First-principles data

r²SCAN run on rosiaite-type lead metaantimonate finished: bulk over shear modulus = 2.22, longitudinal sound speed = 4.97 km/s, transverse sound speed = 2.64 km/s, mean sound speed = 2.95 km/s, Debye temperature = 358 K, minimum lattice thermal conductivity = 0.95 W/(m K)